Calculated properties

## MgH2(110)/Si(100) junction
r2SCAN+rVV10 with HSE06 band edges results
valence band offset Ev(film) − Ev(substrate): -2.88 eV
conduction band offset Ec(film) − Ec(substrate): 0.886 eV

## Mg(0001)/PdP2O6(210) interface
r2SCAN+rVV10 with HSE06 band edges results
remark: this method failed a lab check: a barrier's change between two metals on one substrate
electron injection barrier: 2.44 eV
hole injection barrier: 1.51 eV

## Bi(01-12)/ScAlN2(110) [wurtzite (10-10)] interface
r2SCAN+rVV10 results
minimum distance across the interface d_min: 2.35 Å
dipole potential step across the interface: 0.824 eV

## Al0.75In0.25P/Ga0.875Al0.125As heterojunction, strained to GaAs (001)
HSE06+SOC results
conduction band offset Ec(second layer) − Ec(first layer): 0.147 eV
valence band offset Ev(first layer) − Ev(second layer): -0.757 eV
calculated band gap of the first layer: 2.05 eV
calculated band gap of the second layer: 1.44 eV

## hexagonal MoTe2(0001)/hexagonal CdS(10-10) junction
r2SCAN+rVV10 with HSE06 band edges results
valence band offset Ev(film) − Ev(substrate): 1.18 eV
conduction band offset Ec(film) − Ec(substrate): 0.200 eV
lab value: the interface of MoTe2 with CdS: valence band offset 0.9 eV (MoTe2's edge is the higher, CdS(0001) film on MoTe2(0001), photoemission)

## Re(0001) on Ga2O3(01−12) (corundum structure)
r2SCAN+rVV10 with HSE06 band edges results
electron injection barrier: 1.22 eV

## Cs2S(100)/Ca2Ta2O7(100) interface
r2SCAN+rVV10 results
minimum distance across the interface d_min: 2.43 Å
dipole potential step across the interface: -2.92 eV

## P-4m2 Ga2AsP(100) [zincblende (110)] on I-42d ZnGeP2(110)
r2SCAN+rVV10 with HSE06 band edges results
valence band offset Ev(film) − Ev(substrate): 0.226 eV
conduction band offset Ec(film) − Ec(substrate): 0.119 eV

## CaCl2(010)/hexagonal MoTe2(0001) interface
r2SCAN+rVV10 results
W_sep: 0.175 J m⁻²
minimum distance across the interface d_min: 3.50 Å
dipole potential step across the interface: 0.603 eV

## cubic C(111)/trigonal La2O3(0001) junction
r2SCAN+rVV10 with HSE06 band edges results
valence band offset Ev(film) − Ev(substrate): 2.53 eV
conduction band offset Ec(film) − Ec(substrate): 2.56 eV

## Rh(100)/BaCu2O2(001) interface
r2SCAN+rVV10 results
minimum distance across the interface d_min: 2.06 Å
dipole potential step across the interface: 2.62 eV

## PrHg(110)/cubic CdSe(110) interface
r2SCAN+rVV10 results
remark: this method failed a lab check: work of separation
W_sep: 1.45 J m⁻²